When Ta3Nb [P4/mmm] is calculated with r2SCAN, the formation energy from the elements is 0.0 eV per atom.

When lithium monoarsenide [P2₁/c] is calculated with r²SCAN+rVV10, the formation energy from the elements is -0.6 eV per atom.

We ran r2SCAN on ZnS₂O₆F₂ [R3̄] and found that its formation energy from the elements is -1.6 eV per atom.

When Lu₇Bi₈AlO₃₂ [C2] is calculated with B3LYP, the formation energy from the elements is -2.0 eV per atom.

When Ag2CdSiSe4 [Pmn21] is calculated with r2SCAN, the formation energy from the elements is -0.5 eV per atom.

We ran r²SCAN+rVV10 on Ga₂GeO₅ [Pnnm] and found that its formation energy from the elements is -2.0 eV per atom.

We ran r²SCAN+D4 on orthorhombic BiSbSe₃ [Pnma] and found that its formation energy from the elements is -0.4 eV per atom.

When Ba₃OTe₂ [P4/nmm] is calculated with r²SCAN+rVV10, the formation energy from the elements is -2.2 eV per atom.

We ran r²SCAN+rVV10 on Zn₂InGaO₅ [P6₃/mmc] and found that its formation energy from the elements is -1.9 eV per atom.

When Sc3IrO7 [C2221] is calculated with r2SCAN, the formation energy from the elements is -2.8 eV per atom.

We ran r²SCAN+U on BaV10O15 [Cmce] and found that its formation energy from the elements is -2.6 eV per atom.

When In₂MoO₆ [P321] is calculated with r²SCAN+U+rVV10, the formation energy from the elements is -1.9 eV per atom.

We ran r2SCAN on Ta₅N₆ [P6₃/mcm] and found that its formation energy from the elements is -1.3 eV per atom.

We ran r2SCAN on Rb₂Bi₄Se₇ [P2₁/m] and found that its formation energy from the elements is -0.7 eV per atom.

When Nb₆RhAu [Pm3̄] is calculated with PBEsol, the formation energy from the elements is -0.2 eV per atom.

We ran r²SCAN+U+rVV10 on MnCrSeO₆ [P2₁2₁2] and found that its formation energy from the elements is -1.5 eV per atom.

When Cu2GeS3 [Imm2] is calculated with r2SCAN, the formation energy from the elements is -0.4 eV per atom. When Cu2GeS3 (Cc) is measured, the formation enthalpy is -213.7 kJ/mol (298 K, EMF).

We ran r²SCANh on Cu₁₆Zn₈SnGe₇S₃₂ [P4̄2m] and found that its formation energy from the elements is -0.6 eV per atom.

We ran r2SCAN on La₂TiN₃ [C2/c] and found that its formation energy from the elements is -1.6 eV per atom.

We ran r²SCAN+rVV10 on rock-salt EuTe [Fm-3m] and found that its formation energy from the elements is -2.0 eV per atom. Experiment gives it a formation enthalpy of -389.9 kJ/mol (rock-salt, 298 K).

When Cs₁₅TlTa₈I₄₈ [Cm] is calculated with r²SCAN+rVV10, the formation energy from the elements is -1.1 eV per atom.

When Bi₂In₃GaS₉ [P2₁/m] (non-spin-polarized) is calculated with r²SCAN+rVV10, the formation energy from the elements is -0.7 eV per atom.

When LaIrSi₃ [I4mm] is calculated with r2SCAN, the formation energy from the elements is -0.9 eV per atom.

We ran HSE06 on BiAl₇Ge₈O₂₈ [P1] and found that its formation energy from the elements is -2.2 eV per atom.